DFT results

InGaZnO₄ in the amorphous state, Zn atom (neighbours O at 1.91, 2.01, 2.07 and 2.34 Å; nearest metal Ga at 2.98 Å; 2.04 Å from the defect) at an O vacancy (charge +2; the missing O was bonded to 1 In, 1 Ga and 1 Zn; nearest metals Zn at 2.0 Å, Ga at 2.3 Å, In at 2.5 Å, Ga at 3.1 Å and Ga at 3.3 Å); r²SCAN (remark: not checked against measurements; a learned potential made the glass; without the cell's charged background, about 0.2 eV higher per unit of positive charge; with the core hole its sign may differ); initial-state chemical shift of the Zn 1s binding energy from its mean in the defect-free film: 0.77 eV; Zn 1s binding energy shift without final-state effects, relative to the same atom in the absence of the defect: 1.27 eV